First-principles data

HSE run on Cu1 Fr5 O2 Po1 (P4/mmm), uniaxial strain ∥ [110]: +1.5%, transverse dimensions constant finished: calculated band gap = 1.28 eV
DSH run on Br1 Cl3 Cs2 I2 Sn1 (Fmm2) finished: calculated band gap = 3.88 eV